Calculated properties

[PW91] SiGe [P63mc], -4.5% biaxial strain in the (11-20) plane: calculated band-gap energy = 0.00 eV [measured: Si0.5Ge0.5 (alloy, amorphous): optical gap 1.45 eV (film, hydrogenated a-Si,Ge:H, about 50 at.% Ge, glow discharge, Tauc plot)]
[SCAN] Pd₂CoNi [P6̄m2], lattice fixed to that of Fe₂CoNi: calculated band-gap energy = 0.00 eV
[DFT-r2SCAN] BaFI [P4/nmm], lattice fixed to that of BaFBr: calculated band-gap energy = 4.09 eV
[LAK] AlBNP [Pmm2]: calculated band-gap energy = 0.00 eV
[DFT-PBEsol] Ba₂LaNbO₆ [C2/m], +1.5% biaxial strain parallel to (010): calculated band-gap energy = 3.09 eV
[DFT-PBE] ZnSc2SiO6 [I4/m], at 8 GPa: calculated band-gap energy = 1.88 eV
[HSE06@PBE] CsAu₃O₂ [P3̄m1]: calculated band-gap energy = 2.88 eV
[DFT-PBEsol] sulvanite-type Cu₃NbS₄, uniaxial strain ∥ [001]: -1%: calculated band-gap energy = 1.60 eV
[GW (G0W0 from PBE)] B3 AlP, [001] axis strained by +1.5%, remaining dimensions unchanged: calculated band-gap energy = 2.26 eV [measured: unstrained AlP (F-43m): band gap 2.45 eV (300 K, indirect)]
[PBE0@PBE] In2AlN3 [Imm2]: calculated band-gap energy = 2.17 eV
[HSE06@PBE] Al3B5N8 [Cm], -1% uniaxial strain along [100]: calculated band-gap energy = 4.61 eV
[PBE+D3(BJ)] InAs [P6₃/mmc], pressure: 4 GPa: calculated band-gap energy = 0.00 eV [measured: InAs (cubic, F-43m) at ambient pressure: band gap 0.36 eV (300 K)]